First-principles data

monoclinic ZrO₂, C–Ge defect pair (C_O–Ge_Zr), q = -2, 4-coordinate O site, point group C1; r2SCAN; C-Ge bond distance at the defect site 1.887 Å; total magnetic moment (spin contribution) 0 Bohr magnetons